First-principles data

r²SCAN+rVV10 run on shorted capacitor of (0001)-oriented wurtzite-type GaN with (001)-oriented, RuO₂-terminated SrRuO₃ electrodes, 8 cation planes thick, cubic perovskite SrRuO3 strained to fit the film, single domain, planes counted from the interface that the polarization points away from (remark: not checked against measurements; an electrode reconstructed; an interface reacted) finished: polar cation–anion offset (out of plane, cation plane no. 7) = 0.62 Å, polar cation–anion offset (out of plane, cation plane no. 8) = 0.62 Å